Calculated properties

With r2SCAN+rVV10, we obtain for monoclinic (P21/c) ZrO2 with Er on 12.5% of the cation sites and compensating vacancies on 3.12% of the O sites (stress-free, one quasi-random Zr28Er4O62 cell) a mean Born charge of erbium of 3.91 e, a mean Born charge of zirconium of 5.23 e and a mean Born charge of oxygen of -2.61 e.
Calculations on monoclinic ZrO₂, space group P21/c, doped with erbium (6.25% of cation sites) and containing 1.56% compensating oxygen vacancies (in-plane cell vectors of the polar phase's (111) plane scaled by +2% biaxial strain, own orientation of lowest energy, one special quasi-random Zr₃₀Er₂O₆₃ cell) with r2SCAN+rVV10 yield a mean Born charge of erbium of 3.90 e, a mean Born charge of zirconium of 5.28 e and a mean Born charge of oxygen of -2.64 e.
With r2SCAN+rVV10, we obtain for polar orthorhombic (Pca21) ZrO2 with Er on 18.8% of the cation sites and compensating vacancies on 4.69% of the O sites (stress-free, one quasi-random Zr26Er6O61 cell) (remark: the polar phase is strongly distorted; a more distorted form of the stress-free polar phase is lower) a mean Born charge of erbium of 3.90 e, a mean Born charge of zirconium of 5.29 e and a mean Born charge of oxygen of -2.64 e.
Calculations on monoclinic HfO₂, space group P21/c, doped with erbium (6.25% of cation sites) and containing 1.56% compensating oxygen vacancies (in-plane cell vectors of the polar phase's (111) plane scaled by 0% biaxial strain, own orientation of lowest energy, one special quasi-random Hf₃₀Er₂O₆₃ cell) with r2SCAN+rVV10 (remark: the monoclinic phase is strongly distorted) yield a mean Born charge of erbium of 3.88 e, a mean Born charge of hafnium of 5.16 e and a mean Born charge of oxygen of -2.58 e.